Computed values

| formula | space group | case | functional | remark | ionization potential (IP) [eV] | lab value |
|---|---|---|---|---|---|---|
| WMoS2Se2 | Pm | sheet, 2 layers | r2SCAN meta-GGA | doubtful | 5.9 | - |
| BeZn2S2Se | P3m1 | (11-20) surface, 3.7 Å film | WC | - | 6.3 | - |
| (110) zincblende GaBi surface | F-43m, no. 216 | film 13.4 angstroms in thickness | r2SCAN meta-GGA | - | 4.1 | - |
| BN | - | (110) slab, about 8 Å thick, with aluminum in place of the outermost boron | revPBE | - | 2.6 | - |
| (11-20) Pb₄S₂SeTe surface | R3m, no. 160 | film 8.8 angstroms in thickness | BLYP | - | 4.3 | - |
| Sb₂SeTe₂ | - | neutral Se-site vacancy (V_{Se}) in a sheet, cell size N_atoms = 35 | DFT (PBE) | doubtful | 4.6 | - |
| (11-20) CdGeN₂ surface | P3m1, no. 156 | film 8.2 angstroms in thickness | DFT (PBEsol) | - | 5.1 | - |
| (11-20) CdSnSbBi surface | R3m, no. 160 | film 4.7 angstroms in thickness | PBE+D3(BJ) | - | 4.5 | - |
| MgSiO₃ | - | (100) slab, ca. 10 Å thick, in the ordered crystal's own setting, outermost Si sites occupied by Ge | DFT (PBEsol) | - | 6.7 | - |
| (001) m-ZrO₂ surface | - | film 5.2 angstroms in thickness | RPBE | - | 6.7 | - |
| ordered W₀.₅Mo₀.₅O₂ | Cm, no. 8 | isolated sheet, layer count 2 | HSE06@PBE | - | 6.7 | - |
| (110) Zn₂SiO₄ surface | I-42d, no. 122 | film 12.4 angstroms in thickness | DFT (PBEsol) | - | 7.7 | - |
| (001) epsilon-Bi₂O₃ surface | - | film 8.4 angstroms in thickness | DFT (PBEsol) | - | 6.4 | - |
| (0001) GaAlO₃ surface | R-3, no. 148 | film 4.5 angstroms in thickness | PBE0@PBE | - | 7.6 | - |
| Bi₂SSeTe | R3m, no. 160 | isolated sheet, layer count 1 | RPBE+D3 | doubtful | 5.9 | - |
| BiSb₅Te₉ | Cm, no. 8 | isolated sheet, layer count 1 | r2SCAN+D4 | - | 5.1 | - |
| (110) chalcopyrite-type ZnSnSb₂ surface | - | film 6.7 angstroms in thickness | HSEsol | - | 5.0 | - |
| (100) AuPS₄ surface | I-4, no. 82 | film 16.4 angstroms in thickness | DFT (PBEsol) | - | 5.4 | - |
| (110) cristobalite-like GeSe₂ surface | I-42d, no. 122 | film 10.2 angstroms in thickness | DFT (PBE) | - | 5.9 | - |
| (100) InGaAlN₃ surface | P2₁, no. 4 | film 9.8 angstroms in thickness | r2SCAN+D4 | - | 5.5 | - |
| rock-salt ScN | Fm-3m | (001) surface, 4.5 Å film | DFT (PBEsol) | - | 3.4 | - |
| In3Al2PAs4 | R3m | (11-20) surface, 8.4 Å film | SCAN | - | 5.4 | - |
| low quartz (SiO₂) | - | (0001) surface plane, film 9.1 angstroms in thickness | DFT (PBEsol) | - | 8.4 | SiO2 (amorphous): ionisation energy = 9.4 eV |
| (11-20) AlYO₃ surface | P3m1, no. 156 | film 9.9 angstroms in thickness | HSE06@PBE | - | 5.9 | - |
| MgSiN2 | P3m1 | (11-20) surface, 10.8 Å film | DFT (PBEsol) | - | 4.6 | - |
| (100) ordered MgSe₀.₄Te₀.₆ surface | C2/m, no. 12 | film 9.2 angstroms in thickness | rSCAN | - | 5.5 | - |
| (100) Pb₂SnSe₃ surface | I4/mmm, no. 139 | film 8.6 angstroms in thickness | DFT (PBEsol) | - | 4.5 | - |
| (11-20) 2H-GaSb surface | - | film 4.3 angstroms in thickness | revPBE+D3(BJ) | - | 5.0 | GaSb (F-43m): ionisation energy = 4.8 eV (photoemission threshold) |
| Hf3TiO8 | Immm | (010) surface, 10.0 Å film | HSEsol | - | 8.4 | - |
| Hf3Zr2S9Se | Cm | sheet, 2 layers | r2SCAN+D3(BJ) | - | 6.5 | - |
| CdI2-type MgCl₂ | - | isolated sheet, layer count 3 | rSCAN | - | 8.5 | - |
| lautite (CuAsS) | - | (100) surface plane, film 5.6 angstroms in thickness | DFT-LDA | - | 4.8 | - |